Compound, Symmetry, System, Method, Remark, Result
InBiSb2Te6, No. 6, "two-dimensional structure, 1 monolayer", r2SCAN+rVV10, -, calculated E_g^dir 0.978 eV
copper germanium sulfide, No. 44, -, r2SCAN meta-GGA, -, electronic density of states near the Fermi level (within about 0.4 eV) 0.108 states/eV per atom
Os2PbSnBa2O12, No. 5, -, r2SCAN meta-GGA, doubtful: two programs disagree under PBEsol, DOS spin polarization near E_F 70.75 %; maximum site-projected spin moment 0.742 Bohr magnetons
MgCd2O3, Cc, "(010) surface, 5.2 Å film", HISS, -, calculated energy band gap 3.5 eV